Calculated properties

MoSi2-type AlAu₂, (100) surface, 10.0 Å film; r2SCAN+SOC; density of states within about 0.2 eV of the Fermi level: 0.306 states/eV per atom
GeScSe [P4/nmm]; HSE06; density of states within about 0.2 eV of the Fermi level: 0.256 states/eV per atom
Au₂BiY₂ [P4/mbm]; r2SCAN; density of states within about 0.2 eV of the Fermi level: 0.493 states/eV per atom
GeNiV [P2₁/m], (001) surface, 13.4 Å film; HSE06; density of states within about 0.2 eV of the Fermi level: 0.429 states/eV per atom
In₄Sc₅Zr [P4/mmm]; LDA; density of states within about 0.2 eV of the Fermi level: 0.837 states/eV per atom
Al₄CuNiRu₂ [I4mm], (100) surface, 6.0 Å film; r2SCAN; density of states within about 0.2 eV of the Fermi level: 0.603 states/eV per atom
V6Mo, (100) film, about 9 Å thick ({332} on the underlying cubic axes), with Ti for the outermost V; r2SCAN; density of states within about 0.2 eV of the Fermi level: 1.511 states/eV per atom
CuNi₂ [I4₁/amd], (001) surface, 10.5 Å film; PBEsol; density of states within about 0.2 eV of the Fermi level: 1.273 states/eV per atom; largest spin moment on one atom: 0.606 μB
In₂NTi₆ [Fm3̄m]; vdW-DF2; density of states within about 0.2 eV of the Fermi level: 1.539 states/eV per atom
AsHfMo [P6̄2m], (101̄0) surface, 12.2 Å film; WC; density of states within about 0.2 eV of the Fermi level: 0.597 states/eV per atom
ordered Ta₀.₅Nb₀.₅N [P6̄2m], (101̄0) surface, 14.6 Å film; r2SCAN; density of states within about 0.2 eV of the Fermi level: 0.308 states/eV per atom
AgAl₃ [P4/nmm], (110) surface, 6.1 Å film; r2SCAN+SOC; density of states within about 0.2 eV of the Fermi level: 0.406 states/eV per atom